Compound & Space group & Functional & Result \\
\hline
Pd$_{2}$AgZn & No. 123 & PBEsol & density of states N(E) averaged over approximately E$_{F}$ ± 0.2 eV 0.243 states/eV per atom; ħω_p (directional average) 6.502 eV; ω$_{p}$ (basal plane) 6.421 eV; ω$_{p}$ ∥ c 6.661 eV; ⟨ρλ⟩ (orientational average) 11.68 10⁻¹⁶ Ω m²; ab-plane ρ × λ 12.18 10⁻¹⁶ Ω m² \\
L12 NiPt3 & Pm-3m & SCAN & density of states N(E) averaged over approximately E$_{F}$ ± 0.2 eV 1.209 states/eV per atom; mean carrier speed at the Fermi energy 3.622 10⁵ m/s; spin polarization around the Fermi energy -42.58 %; largest single-site spin moment (m$_{max}$) 1.169 μB \\